orthorhombic TiSn3O8 in C222 was studied in LDA, where its energy of mixing from TiO2 and SnO2 in the I41/amd structure equals 18.16 meV/atom.
tetragonal TiSnO4 in I-4m2 was studied in CAM-B3LYP (remark: doubtful: it includes the strain energy of another functional's geometry), where its energy of mixing from TiO2 and SnO2 in the I41/amd structure equals 39.67 meV/atom.